DFT results

| compound | case | method | remark | average reaction energy from zero to this coverage [eV] |
|---|---|---|---|---|
| initially bare Cu(110), after adsorbing 5.6 Cl per nm² | reaction HCl(g) → Cl(surface) + 1/2 H2(g), 0.72 nm² cell | RPBE//r2SCAN+rVV10 | r2SCAN+rVV10 missed its lab check | -0.94 |